Compound & Space group & System & Functional & Remark & Result \\
\hline
monoclinic Cu$_2$Ga$_2$Se$_3$S & C2, monoclinic & magnesium-on-gallium substitution (Mg$_\text{Ga}$) & r²SCAN with HSE06 band edges & - & acceptor level (−1/0) above E$_v$ 0.05 eV; acceptor level (−1/0) below E$_c$ 1.49 eV \\
tetragonal Cu$_2$HgO$_4$ & I4$_1$/a, tetragonal & mercury on the copper site (Hg$_\text{Cu}$) & DFT-HSE06 & - & donor level (0/+1) above E$_v$ 0.88 eV; donor level (0/+1) below E$_c$ 0.72 eV \\
half-Heusler ScAuSn & F-43m & interstitial Sn & r²SCAN with HSE06 band edges & further charges may be stable & double donor level (+1/+2) above E$_v$ 0.13 eV; double donor level (+1/+2) below E$_c$ 0.18 eV \\
beta-Si3N4 & P63/m & interstitial P & r²SCAN with HSE06 band edges & - & double acceptor level (−2/−1) above E$_v$ 4.36 eV; double acceptor level (−2/−1) below E$_c$ 1.41 eV; triple acceptor level (−3/−2) above E$_v$ 4.37 eV; triple acceptor level (−3/−2) below E$_c$ 1.40 eV \\